Computed values

Within DD-PBE0 on r2SCAN+rVV10 geometries, rutile TiO2 with 2 Ti replaced by Al and 2 by Sb in a supercell of 8 formula units (lowest arrangement found, stress-free, space group Cmmm) (remark: not checked against measurements) is found to have a calculated band gap of 3.35 eV.
Within HSE06 on r2SCAN+rVV10 geometries, antipolar orthorhombic (Pbca) ZrO2 with Mn on 6.25% of the cation sites and compensating vacancies on 3.12% of the O sites (stress-free, one quasi-random Zr30Mn2O62 cell) (remark: not checked against measurements) is found to have a calculated band gap (counting any defect levels) of 3.64 eV.
Within HSE06 on r2SCAN+rVV10 geometries, CuInP2S6-structured CuInP2S6 in the monolayer limit (+2% in-plane biaxial strain, relaxation started from the polar phase, upward polarization) (remark: not checked against measurements) is found to have a calculated band gap of 2.60 eV.
Within HSE06 on r2SCAN+rVV10 geometries, Ca-substituted Pbca HfO2 (antipolar orthorhombic), Ca/(all cations) = 3.12%, compensating O vacancy site fraction = 1.56% (epitaxially strained to the (111) plane of the polar phase at -3% biaxial strain, in its own lowest-energy orientation, single Hf31CaO63 SQS) (remark: not checked against measurements) is found to have a calculated band gap (counting any defect levels) of 5.49 eV.
wurtzite AlN with In on 16.7% of the cation sites ((0001) film at +3% biaxial strain, one quasi-random Al40In8N48 cell, lowest unconstrained path found for polarization reversal in 48 formula units) was studied in HSE06 on r2SCAN+rVV10 geometries, where its calculated band gap (at the transition state) equals 3.59 eV.
Within HSE06 on r2SCAN+rVV10 geometries, polar o-HfO2 with 3.12% of the cations replaced by C (σ = 0, one Hf31CO64 SQS supercell, coherent polarization reversal with polar/spacer layer exchange) is found to have a calculated band gap (at the transition state) of 5.85 eV.
Within HSE06 on r2SCAN+rVV10 geometries, wurtzite ZnO with Be on 33.3% of the cation sites (stress-free, one quasi-random Zn32Be16O48 cell, uniform polarization reversal through the layered hexagonal structure) is found to have a calculated band gap (at the transition state) of 3.63 eV.
Within HSE06, monoclinic (P21/c) HfO2 with Nb on 6.25% of the cation sites and N on 3.12% of the anion sites (stress-free, one quasi-random Hf30Nb2O62N2 cell) (remark: not checked against measurements) is found to have a calculated band gap (counting any defect levels) of 4.61 eV.
Within LDA, wurtzite-structure AlN containing 16.7 at.% boron and 16.7 at.% gadolinium relative to total cations (fully relaxed, single Al32B8Gd8N48 SQS) (remark: the same calculation in HSE06 missed its lab check; 4f levels left out) is found to have a calculated band gap (counting any defect levels) of 2.25 eV.
Within DD-PBE0 on r2SCAN+rVV10 geometries, a TiO2/GeO2 superlattice (rutile phase, (110) stacking) (2 and 1 cation planes in turn, stress-free, space group Cmmm) (remark: not checked against measurements) is found to have a calculated band gap of 3.09 eV.
Within PBEsol, monoclinic (P21/c) Hf0.5Zr0.5O2 with Y on 6.25% of the cation sites and compensating vacancies on 1.56% of the O sites (clamped to the polar phase's (001) plane at -2% biaxial strain, in its own lowest orientation, one quasi-random Hf15Zr15Y2O63 cell) (remark: not checked against measurements) is found to have a calculated band gap (counting any defect levels) of 3.70 eV.
Within PBEsol, wurtzite-structure GaN containing 4.17 at.% zinc and 2.08 at.% tantalum relative to total cations (fully relaxed, single Ga45Zn2TaN48 SQS) (remark: the same calculation in HSE06 missed its lab check) is found to have a calculated band gap (counting any defect levels) of 1.66 eV.